Computed values

compound; case; functional; remark; mean H-N ICOHP (added H bonded to 1 N) [eV]; mean H-N bond order ICOBI (added H bonded to 1 N)
α-cristobalite SiO2(101) in reconstructed form, with surface NH2, after adsorption of 1.2 HF per nm²; 1.63 nm² surface cell; r2SCAN+rVV10; "from a provisional projection; the surface is metastable, as it has a lower form"; -8.78; 0.91